Computed values

Compound	Space group	System	Method	Remark	Result
Ca5Se4Te	I4/m	-	r²SCAN	-	hole effective mass m_h* harmonically averaged over directions 0.422 m₀
Mg4Se2I3Br	Cm	-	r²SCAN+D3(BJ)	-	hole effective mass m_h* harmonically averaged over directions 0.605 m₀; Hill-averaged shear modulus G_H 14.82 GPa; VRH Young's modulus 37.17 GPa; ν (Hill average) 0.254
urea phase I (CH4N2O)	-	-	r²SCAN+D3(BJ)	-	hole effective mass m_h* harmonically averaged over directions 4.781 m₀
Sn6H16O4P2	P-1	-	r²SCAN	-	hole effective mass m_h* harmonically averaged over directions 1.365 m₀
Na6AsPS8	Pm	-1% uniaxial strain along [001]	r²SCAN	doubtful	hole effective mass m_h* harmonically averaged over directions 2.794 m₀
Fe-Ga compound FeGa3	P42/mnm, no. 136	-1.5% [100] uniaxial strain	r²SCAN	-	hole effective mass m_h* harmonically averaged over directions 1.064 m₀; total energy per atom referenced to zero strain 1.997 meV/atom; uniaxial stress (tension positive) -2.617 GPa
C7H5NO5	P-1	+0.8% biaxial strain in the (100) plane	r²SCAN+rVV10	-	hole effective mass m_h* harmonically averaged over directions 2.727 m₀; total energy per atom referenced to zero strain 0.084 meV/atom; half-trace of the in-plane stress tensor (compression negative) 0.198 GPa
lead hafnium sulfide PbHfS3	R3c, no. 161	(0001) plane strained biaxially by -2.4%, remaining dimensions unchanged	GLLB-SC	-	hole effective mass m_h* harmonically averaged over directions 0.694 m₀
cadmium mercury sulfide CdHgS2	Pna21, no. 33	(001) biaxial strain, ε = -0.75%	r²SCAN	-	hole effective mass m_h* harmonically averaged over directions 0.246 m₀; total energy per atom referenced to zero strain 0.827 meV/atom; half-trace of the in-plane stress tensor (compression negative) -0.686 GPa
Al2Se3S2	Cm, no. 8	-	r²SCAN+D3(BJ)	-	hole effective mass m_h* harmonically averaged over directions 0.427 m₀
Ag4InGaB2S8	C2	-	mBJ	-	hole effective mass m_h* harmonically averaged over directions 1.522 m₀
Al2SSe2	I41md	-3.6% uniaxial strain along [110]	rSCAN	-	hole effective mass m_h* harmonically averaged over directions 0.659 m₀